revTPSS gives PdCrO2 in R-3m an E_f of -1.4 eV/atom. PBE+D3 gives erbium aluminum garnet (Er₃Al₅O₁₂) an E_f of -3.4 eV/atom.